Calculated properties

The etch step (*NH)2(*O)Si(OH) + HF(g) + NH3(g) → (*NH)2(*O)SiF + H2O(g) + NH3(g) (HF replacing OH, with NH3 as the proton's relay) on amorphous Si2N2O with 1.7 NH2, 3.4 OH and 3.4 NH per nm² (at the Si that starts bonded to O at 1.62, O at 1.66, N at 1.70 and N at 1.73 Å, whose 1.62 Å bond breaks, 1.18 nm² cell) was studied in r2SCAN+rVV10 (remark: a proton is already shared or passed in the adsorbed state; one patch of a glass that a learned potential made; one site of one small amorphous model; the saddle covers only a later part of the step; the surface is metastable, as it has a lower form), where its ZPE correction to the activation energy from the adsorbed state equals -0.02 eV.

Within r2SCAN on r2SCAN+rVV10 geometries, the reaction Zr-O + HBr → Zr-Br + H-O of one molecule with one Zr-O bond in ZrO₂ in the amorphous state (mean over 3 typical bonds) (remark: the same calculation in r2SCAN+rVV10 missed its lab check on reaction energies; a learned potential made the glass; the search is unsure in glasses with a metal; many such bonds gave no path; at some sites the attacked bond doesn't fully break; at some sites it includes a lasting rearrangement of the glass) is found to have a product-state energy with the free molecule plus empty glass as the zero of energy (negative = more stable) of 2.30 eV.

Within ωB97X-D3(BJ), gaseous Cr(CO)5(SMe2)⁻ (doublet, in loosely held pieces, anion of: pentacarbonyl(dimethyl sulfide)chromium) is found to have a minimum Cr-C distance of 1.816 angstrom and a d(Cr–S) of 5.026 angstrom.

Within r2SCAN with semicore states, a Zn atom (bonded to 4 O at 1.94 to 2.08 Å) in amorphous In-Ga-Zn oxide (In:Ga:Zn = 5:1:3) (defect-free, quenched sample 5) (remark: such values missed their lab check; a learned potential made the glass) is found to have a ⁶⁷Zn quadrupolar coupling constant C_Q of 42.9 MHz.

S-doped Si₃Ge (P-4m2, 6.25% of Ge sites substituted, 7.5×10²⁰ cm⁻³) (ordered alloy, periodic array of neutral dopants, at the undoped r2SCAN lattice, no spin-orbit coupling) was studied in r2SCAN (remark: not checked against measurements; its carriers are neither clearly free nor bound), where its Γ→Z conduction valley energy at fraction 0.33 relative to the conduction band edge (undoped host) equals 0.189 eV.

Within harmonic transition-state theory on rev-vdW-DF2, the reaction NiCp(NO)* → Ni(NO)* + (Cp)* on Ni-terminated δ-Ni2Si(100) (axes b < a < c) precovered with 7.6 H per nm² (1.05 nm² cell) (remark: this method missed its lab check on clean surfaces' barriers; the layer rearranges into a higher form than its reference, and a lower one may exist; the barrier may be too high, as the path starts above the reactants' lowest state; may be too fast, as any rise to the separated fragments isn't counted) is found to have a log10 kf(200 °C) in s⁻¹ of -3.0, a log10 kf(300 °C) in s⁻¹ of -0.3 and a log10 kf(400 °C) in s⁻¹ of 1.7.

trisilylamine adsorbed on GaN(0001), with OH on three in four of the top Ga atoms and H2O on the rest (coverage 0.95 per nm², intact) was studied in HSE06-D3//r2SCAN+rVV10 (remark: not checked against measurements; the slab has an unscreened polarization field; the surface is metastable, as it has a lower form), where its Ead (negative values indicate attraction to the surface) equals -0.58 eV.

one Cd atom on free-standing pristine monolayer 1T-PtS2 (where it lands) was studied in r2SCAN+rVV10, where its atoms-in-molecules (AIM) charge on Cd equals 0.42 e, its Hirshfeld atomic spin moment, Cd equals 0.00 Bohr magnetons, its spin moment of the whole cell (N↑ − N↓) equals 0.0 Bohr magnetons and its minimum Cd–S distance equals 2.86 angstrom.

Within HSE06 ΔSCF on r2SCAN geometries, an O atom (neighbours Ga at 1.83 Å (which has 4 O), Ga at 1.85 Å (4 O), In at 2.24 Å (5 O); 2.34 Å from the defect) at an O vacancy (charge +2; the missing O was bonded to 2 Ga and 1 Zn; nearest metals Ga at 2.1 Å, Ga at 2.4 Å, Ga at 2.8 Å, Ga at 3.0 Å and Zn at 3.2 Å) in amorphous indium gallium zinc oxide with an atomic ratio of In:Ga:Zn = 1:4:1 (remark: not checked against measurements; a learned potential made the glass; without the cell's charged background, about 0.2 eV higher per unit of positive charge) is found to have a XPS chemical shift ΔEb of the O 1s level relative to its mean in the defect-free film of 0.57 eV.

Within HISS, the nitrogen dangling bond (two silicon neighbors) with added hydrogen close to the interface between Si₃N₄ and (001) silicon (0.6 Å into the Si from interface 1) (remark: one site in one model; a lower structure may be missing; the same calculation in HSE06 missed its lab check) is found to have a reaction energy ΔE for passivation with a reservoir of H₂ molecules (Fermi level in the middle of the silicon band gap, negative when exothermic) of -1.72 eV.

Within r2SCAN, an O atom (bonded to 3 Ga; 3.85 Å from the defect) at an O vacancy with one H 3.9 Å away (charge +1; as H on metal; the missing O was bonded to 3 Ga; the metals nearest to the vacant site are Ga at 1.8 Å, Ga at 2.1 Å, Ga at 2.4 Å, Ga at 2.9 Å and Ga at 3.2 Å) in amorphous ternary oxide containing gallium and zinc in a mole ratio of 5 to 1 (remark: not checked against measurements; a learned potential made the glass; without the cell's charged background, about 0.2 eV higher per unit of positive charge; with the core hole its sign may differ) is found to have an initial-state chemical shift of the O 1s binding energy from its mean in the defect-free film of -0.15 eV and an O 1s binding energy shift without final-state effects, relative to the same atom in the absence of the defect of 0.20 eV.

Within HSE06 (partly with r2SCAN force constants) + T-matrix and Boltzmann transport, a N substitutional on O in B4 ZnO (charge +1, 2 unpaired electrons, no free-carrier scattering, 1e20 defects/cm³) (remark: the same calculation in r2SCAN missed its lab check on dopants that give free carriers; the defect's scattering is probably a little low; leaves out scattering by the defect's spin or reorientation; from a small supercell, whose images affect the defect strongly) is found to have a lattice thermal conductivity perpendicular to the c axis at 300 K of 23.3 W/(m K) and a c-axis lattice thermal conductivity κL at 300 K of 27.7 W/(m K).

Within RPBE, CoAl in Pm3̄m (under a constant hydrostatic pressure of 4 GPa, in tension along [111], other stresses relaxed, stress and strain counted from the hydrostatic state) is found to have a true tensile stress σ at ε = 1% of 3.31 GPa, a true tensile stress σ at ε = 2.5% of 7.73 GPa, a true tensile stress σ at ε = 5% of 13.7 GPa, a true tensile stress σ at ε = 7.5% of 18.4 GPa, a true tensile stress σ at ε = 10% of 22.0 GPa and a true tensile stress σ at ε = 12.5% of 24.5 GPa.

Within r2SCAN, an O atom (bonded to 2 In and 1 Ga; 2.68 Å from the defect) at interstitial H (charge -1; as a hydroxyl; nearest metals Zn at 2.5 Å, Zn at 2.5 Å, In at 2.7 Å, Ga at 2.7 Å and Zn at 3.2 Å) in amorphous indium gallium zinc oxide with an atomic ratio of In:Ga:Zn = 2:1:3 (remark: such values missed their lab check; a learned potential made the glass; it may ionize in a larger cell; metals trap two of the electrons, and in HSE06 such forms are almost never as stable as charge +1) is found to have a ¹⁷O QCC (C_Q) of 4.68 MHz and an electric field gradient asymmetry parameter of 0.57.

An In substitutional on Hf adjacent to a Nb substitutional on Hf in monoclinic HfO₂ (charge -1, spin 1/2, about C1 symmetry, nucleus: Nb with 7 O at 1.94 to 2.27 Å, part of the defect and with the most spin) was studied in PBEsol on HSE06 geometries (remark: transition-metal guests' couplings missed their lab check; much of the isotropic part may be the PAW potential's error; the PAW potential put a test molecule's isotropic part far off; the orbital term is left out, and may be large), where its A_iso(⁹³Nb) equals -132 MHz.

Ta diffusing by the vacancy mechanism in RuSi in Pm3̄m (on Ru's site, paired with a vacancy of Ru, rich limits set by the pure elements or spontaneous vacancies, ignoring other compounds) was studied in PBEsol on r2SCAN geometries (remark: the same calculation in r2SCAN missed its lab check; an upper bound; diffusion in real samples may be far faster), where its Q with thermal equilibrium vacancies (Ru-rich limit) equals 4.92 eV and its Q with thermal equilibrium vacancies (Si-rich limit) equals 4.00 eV.

Within r2SCAN ΔSCF on r2SCAN+rVV10 geometries, a C atom (bonded to 3 H and N; one of 2 alike) of intact adsorbed Me2NNH2 on clean (111) surface of copper (coverage 1.14 per nm²) (remark: not checked against measurements) is found to have an initial-state part of the C 1s shift (relative to C bonded to 3 H and N in gaseous Me2NNH2, a mean over 2 such atoms, after adding the adsorbate-free surface's work function) of 2.09 eV.

oxygen vacancy with incorporated sulfur near the interface between amorphous SiO₂ and the amorphous InGaZnO₄ beneath it (0.3 Å into the amorphous SiO2 from interface 1) was studied in HSE06 (remark: one site in one model; a nearby site is lower; a lower state of another sort isn't counted; includes a wider rearrangement of the stack; its depth differs with its charge; not checked against measurements), where its Eb(S) at constant q = +2 (vs. free S atom, Eb > 0 means bound) equals 2.03 eV and its binding energy Eb referenced to an isolated S atom, positive for a bound state, for the Fermi level at the middle of the amorphous InGaZnO₄ band gap equals 2.03 eV.

Ni(iPr-amd)2 adsorbed on Al/Ni-terminated NiAl(110) precovered with 3.0 C2H5 per nm² (1.64 nm² cell, iPr-amd: N,N'-diisopropylacetamidinate) was studied in optB88-vdW//rev-vdW-DF2 (remark: the same calculation in rev-vdW-DF2 missed its lab check on clean surfaces), where its adsorption energy, with more negative values meaning stronger binding equals -1.87 eV and its shift in adsorption energy vs. the clean surface (positive if weaker) equals 0.49 eV.

The reaction Zr-O + NH3 → Zr-NH2 + H-O of one molecule with one Zr-O bond in Zr₂Al₂O₇ in the amorphous state (lowest found in a search over such bonds) was studied in r2SCAN+rVV10 (remark: barely checked against measurements; a learned potential made the glass; probably about 0.2 eV too low, to judge by coupled cluster on molecules; the search is unsure in glasses with a metal; the attacked bond doesn't fully break), where its ETS (vs. free gas + empty glass) equals 1.03 eV.

Within CCSD(T) with measured sublimation enthalpies, the reaction Rh(EtCp)(cod)(g) + 30 HCOOH(g) → Rh(s) + 45 CO(g) + 51/2 H2(g) + 15 H2O(g) (cod: 1,5-cyclooctadiene) is found to have a reaction enthalpy at 298 K of 25.69 eV.

gaseous Rh(hfac)(CO) (name: carbonyl(hexafluoroacetylacetonato)rhodium) was studied in G0W0@ωB97X-D3(BJ)//ωB97X-D3(BJ) (remark: not checked against measurements), where its negative of the energy of occupied level 19 relative to vacuum, counted from the highest, degenerate levels grouped equals 17.2 eV, its negative of the energy of occupied level 20 relative to vacuum, counted from the highest, degenerate levels grouped equals 17.7 eV, its negative of the energy of occupied level 21 relative to vacuum, counted from the highest, degenerate levels grouped equals 18.7 eV, its negative of the energy of occupied level 22 relative to vacuum, counted from the highest, degenerate levels grouped equals 18.8 eV, its negative of the energy of occupied level 23 relative to vacuum, counted from the highest, degenerate levels grouped equals 19.5 eV and its negative of the energy of occupied level 24 relative to vacuum, counted from the highest, degenerate levels grouped equals 20.6 eV.

Within ωB97M-V/SMD//B3LYP-D4, the aqueous cleavage of the Ti-N bond of Ti(OH)3-NHTi(OH)3 (a cluster model of the oxidised surface of a nitride of Ti) by H2PO4⁻ (3 further explicit waters, etchant at 1 mol/L, a path on which the metal first binds the new group) (remark: this method missed its lab check; includes the metal's uptake of water; the metal may hold too few waters; forms with a further bridge, which can be much lower, were left out) is found to have a product-complex free energy at 25 °C, referenced to the free reactants of -111.6 kJ mol⁻¹.

Interstitial Fe in α-Al2O3 in R-3c (net spin 1 μB at charge -1 and 2 μB at charge -2) was studied in HISS (remark: one charge is never the lowest (negative U); the spin is unsure; a lower electronic state was found; such values missed their lab check), where its optical ionization energy (vertical) for electron detrapping from charge -2 equals 3.30 eV and its classical (Franck-Condon) emission energy for radiative hole capture at charge -2 equals 6.15 eV.

Within HSE06 (relaxed in HSE06), V_O in a-In-Sn-Zn-O (In:Sn:Zn = 4:1:1) (remark: a learned potential made the glass; not checked against measurements; the RPA puts such levels lower in energy; some of its traps are shallow in r2SCAN, and may ionise in a larger cell; leaves out sites that trap nothing; at some sites another trap is over 1 eV lower) is found to have a standard deviation of the (+2/0) charge transition level over sites of 0.43 eV, a std. dev. of ε(+2/0) across sites, each charge state taken after any hop to lower energy of 0.39 eV and a standard deviation across sites of the ε(+2/0) level, with the +2 and 0 states at the same site of 0.30 eV.

Within ωB97X-D3(BJ), gaseous VPhCl3⁺ (singlet, cation of: trichloro(phenyl)vanadium) is found to have a center-to-ligand V-C separation of 1.878 angstrom, a minimum center–ligand bond length r(V–Cl) of 2.057 angstrom, a longest V–Cl distance from the central atom to a ligand of 2.069 angstrom, an angle subtended at V by C and Cl of 108 degrees, a smallest angle between two V–Cl bonds at the same V atom of 111 degrees and a largest ∠Cl–V–Cl of 112 degrees.

Within HSE06, a Si vacancy with added 3 H near the interface of SiO2 on the polar faces of 4H-SiC (0.7 Å into the 4H-SiC from interface 1, the Si face, (0001), of 4H-SiC against SiO2) (remark: one site in one model; this method missed its lab check) is found to have a C1̄3 Fermi-contact coupling constant of the atom with the highest spin density, charge state 0 of 93.5 MHz.

Within PBE0-D3(BJ)//ωB97X-D3(BJ), gaseous Mo(NCMe) (name: (acetonitrile)molybdenum) (remark: not checked against measurements; a ground state's spin is unsure; the ion may have a lower form) is found to have an adiabatic EA of 0.65 eV.

Within harmonic transition-state theory on rev-vdW-DF2, the reaction SiH3CH3* → SiH2CH3* + H* on Si-terminated CoSi2(111) precovered with 2.7 Me-amd per nm² (1.49 nm² cell, Me-amd: N,N'-dimethylacetamidinate) (remark: this method missed its lab check on clean surfaces' barriers; the layer rearranges into a lower form than its reference; the layer has a lower arrangement that the search missed; counts from the reactant's rearranged layer; the top may be too high, as its layer is in a higher form than the reactant's) is found to have a log10 kf(200 °C) in s⁻¹ of 1.6, a log10 kf(300 °C) in s⁻¹ of 3.2 and a log10 kf(400 °C) in s⁻¹ of 4.3.

Within HISS, H_i defect in amorphous In-Ge oxide, cation ratio In:Ge = 5:1 (remark: a learned potential made the glass; not checked against measurements; leaves out levels buried in the valence band; some of its traps are shallow in r2SCAN, and may ionise in a larger cell) is found to have a standard deviation of the occupied single-particle (Kohn-Sham) defect level across sites, hydroxyl beside two trapped electrons, q = -1 of 0.36 eV.

diamond (Fd-3m) with 1.56% of the C atoms replaced by Sb (2.8×10²¹ cm⁻³) (periodic array of neutral dopants, at the undoped r2SCAN lattice, no spin-orbit coupling) was studied in LAK on r2SCAN geometries (remark: not checked against measurements), where its Fermi level relative to the conduction band minimum in the rigid-band model of the undoped host with the same number of electrons equals 0.411 eV and its rigid-band density of states at the Fermi level of the undoped host at the same electron concentration equals 1.1e+22 per eV per cm³.

An O atom (bonded to 2 Ga and 1 Zn at 1.85 to 1.90 Å) (the higher in coupling of 2 such) in amorphous ternary oxide containing gallium and zinc in a mole ratio of 2 to 1 (defect-free, quenched sample 3) was studied in r2SCAN with semicore states (remark: such values missed their lab check; a learned potential made the glass), where its ¹⁷O QCC (C_Q) equals 5.76 MHz.